Computed values

| Compound | Symmetry | Theory | Result |
|---|---|---|---|
| LuBiSe3 | #12 | r²SCAN+rVV10 | mass density 7.17 g/cc; atomization energy per atom 4.23 eV per atom |
| CrRuF7 | #2 | r²SCAN+U | mass density 4.26 g/cc; formation energy with respect to competing phases 51 meV per atom |
| LaIr2AlSi | #107 | DFT-PBE | mass density 10.40 g/cc; formation energy with respect to competing phases 0 meV per atom; atomization energy per atom 6.34 eV per atom; DOS(EF) 0.48 per eV per atom |
| CeScCo4 | F-43m | DFT-PBE | mass density 8.23 g/cc; formation energy with respect to competing phases 50 meV per atom; atomization energy per atom 5.01 eV per atom; DOS(EF) 1.21 per eV per atom |